{"formula": "rhombohedral perovskite LaAlO3", "case": "nickel-for-aluminum substitution (Ni_{Al}), net spin 0 μB at charge +1 and 1 μB at charge 0", "xc": "HSE06 hybrid DFT", "remark": "such energies were too low in their lab check", "vertical emission energy if radiative (electron capture at charge +1) [eV]": 3.03, "vertical photoionization energy (electron release from charge 0) [eV]": 5.33, "vertical emission energy if radiative (hole capture at charge 0) [eV]": 0.14, "vertical photoionization energy (hole release from charge +1) [eV]": 2.44}
{"formula": "wurtzite AlN", "sg": "P63mc", "case": "Au on Al's site, net spin 2 μB at charge 0 and 1 μB at charge -1", "xc": "DD-r2SCAN", "remark": "such values missed their lab check", "vertical emission energy if radiative (electron capture at charge 0) [eV]": 3.58, "vertical photoionization energy (electron release from charge -1) [eV]": 4.72, "vertical emission energy if radiative (hole capture at charge -1) [eV]": 1.93, "vertical photoionization energy (hole release from charge 0) [eV]": 3.07}
{"formula": "rutile (TiO2)", "case": "osmium-for-titanium substitution (Os_{Ti}), net spin 1 μB at charge +3 and 2 μB at charge +2", "xc": "DD-r2SCAN", "remark": "depends on the cell's size; such values missed their lab check", "vertical emission energy if radiative (electron capture at charge +3) [eV]": 1.56, "vertical photoionization energy (electron release from charge +2) [eV]": 3.03}
{"formula": "wurtzite GaN", "case": "iron–fluorine defect pair (Fe_{Ga}–F_{i}), net spin 3 μB at charge +1 and 4 μB at charge 0, in a metastable form at charge +1", "xc": "HISS", "remark": "the same atoms are lower as another defect; the pair isn't bound at some charges; such values missed their lab check", "vertical emission energy if radiative (electron capture at charge +1) [eV]": 3.08, "vertical photoionization energy (hole release from charge +1) [eV]": 0.97}
{"formula": "monoclinic Ga2O3", "case": "bromine-for-oxygen substitution (Br_{O}), on the O site with 3 Ga neighbours at a mean 1.91 Å, net spin 1 μB at charge +2 and 0 μB at charge +1", "xc": "DD-r2SCAN", "remark": "one charge is never the lowest (negative U); such values missed their lab check", "vertical emission energy if radiative (electron capture at charge +2) [eV]": 3.16}
{"formula": "cubic Y2O3", "case": "vacant yttrium site (Va_{Y}), on the Y site with 6 O neighbours at a mean 2.28 Å, net spin 1 μB at charge -2 and 0 μB at charge -3", "xc": "DD-r2SCAN", "remark": "one charge is never the lowest (negative U); such values missed their lab check", "vertical emission energy if radiative (electron capture at charge -2) [eV]": 3.00, "vertical photoionization energy (electron release from charge -3) [eV]": 5.75}
{"formula": "diamond (C)", "case": "substitutional cadmium impurity (Cd_{C}), net spin 3 μB at charge +1 and 2 μB at charge 0", "xc": "r2SCAN meta-GGA", "remark": "such energies were too low in their lab check", "vertical emission energy if radiative (electron capture at charge +1) [eV]": 3.08, "vertical photoionization energy (electron release from charge 0) [eV]": 3.29, "vertical emission energy if radiative (hole capture at charge 0) [eV]": 1.07, "vertical photoionization energy (hole release from charge +1) [eV]": 1.28}
{"formula": "cubic BAs", "case": "substitutional copper impurity at the boron site, spin-polarized, total moment 2 μB at charge state 0 and 1 μB at charge state -1", "xc": "DD-r2SCAN", "remark": "the spin is unsure; such values missed their lab check", "vertical emission energy if radiative (electron capture at charge 0) [eV]": 1.34, "vertical photoionization energy (electron release from charge -1) [eV]": 1.51, "vertical emission energy if radiative (hole capture at charge -1) [eV]": 0.37, "vertical photoionization energy (hole release from charge 0) [eV]": 0.55}